DFT results

| Formula | Space group | Method | Result |
|---|---|---|---|
| radium magnesium ruthenium hydride RaMg2RuH8 | #131 | r2SCAN | electron mass (in the ab plane) 0.50 m_e; electron mass (along c) 1.4 m_e |
| LaSc2Al3 intermetallic | #123 | r2SCAN | elastic constant (C11) 82.9 GPa; elastic constant (C12) 59.7 GPa; elastic constant (C13) 57.4 GPa; elastic constant (C33) 101 GPa; elastic constant (C44) 72.1 GPa; elastic constant (C66) 78.9 GPa |
| magnesium nickel cobalt oxide Mg14NiCoO16 | #47 | HSE06 | sizes of the largest moments within atomic spheres (Co) 2.59 μB; sizes of the largest moments within atomic spheres (Ni) 1.68 μB |
| MgGaSn4 intermetallic | #14 | r2SCAN | states at the Fermi level 0.43 per eV per atom |
| SrMoAsO6 | #149 | r2SCAN+U | nearest neighbours (As–O) 1.84 Å; nearest neighbours (Mo–O) 1.97 Å; nearest neighbours (Sr–O) 2.56 Å |
| K4Br3Cl | Cmmm | r2SCAN+rVV10 | hole mass (along c) 2.5 m_e; hole mass (along b) 5.7 m_e; hole mass (along a) 6.7 m_e |
| Ca2MgPt2 intermetallic | #15 | r2SCAN | interband ε2 (3 eV) 7.4; interband ε2 (5 eV) 5.0 |
| Na2TlVBr6 | P1 | r2SCAN+U+rVV10 | sizes of spin moments (with spin-orbit coupling, V) 1.87 μB; net spin moment (with spin-orbit coupling) 2.00 μB per formula unit |
| Ti2FeCoPt2Al2 | #115 | r2SCAN | nearest neighbours (Ti–Fe) 2.62 Å; nearest neighbours (Ti–Pt) 2.62 Å; nearest neighbours (Co–Al) 2.63 Å; nearest neighbours (Pt–Al) 2.63 Å |
| strontium americium niobium oxide Sr2AmNbO6 | #14 | r2SCAN | electrons per atom (filled shells, O 2p) 5.0; band centre from the valence band top (filled shells, O 2p) -4.06 eV |
| MgSnSe2 | R-3m | r2SCAN | nearest neighbours (Mg–Se) 2.79 Å; nearest neighbours (Sn–Se) 3.01 Å |
| EuGa2Al2 intermetallic | #139 | r2SCAN | states at the Fermi level 0.29 per eV per atom |
| Mg2Pd3Au | Cmmm | r2SCAN | resistivity times mean free path along worst axis 16.4 ×10⁻¹⁶ Ω m² |
| strontium palladium gallium germanide Sr2Pd3GaGe4 | #115 | r2SCAN | field gradient Vzz (Sr) 2.67 ×10²¹ V/m²; field gradient's asymmetry (Sr) 0.68; quadrupole coupling size (Sr) 19.7 MHz; highest NQR line (Sr) 3.15 MHz; field gradient Vzz (Ga) -4.09 ×10²¹ V/m²; field gradient's asymmetry (Ga) 0.00 |
| lanthanum yttrium zirconium oxide La2YZrO | #123 | r2SCAN+rVV10 | nearest neighbours (Y–O) 2.29 Å; nearest neighbours (La–O) 2.61 Å; nearest neighbours (La–Zr) 3.47 Å |
| barium strontium cobalt oxide Ba3SrCo4O12 | #6 | r2SCAN+U shifted to the HSE06 gap | refractive index at long wavelengths 2.32; electronic permittivity 5.37; refractive index at 589 nm 2.47; birefringence at long wavelengths 0.294; birefringence at 589 nm 0.376; Abbe number 10 |